Task: estimate the BEEF-vdW result for the (100) surface plane of tetragonal EuCuOSe (P4/nmm, No. 129) (d_slab = 5.9 Å).
Answer: density of states within about 0.2 eV of the Fermi energy 1.446 states/eV per atom, DOS spin polarization near E_F 84.42 % and maximum local spin moment 6.277 μ_B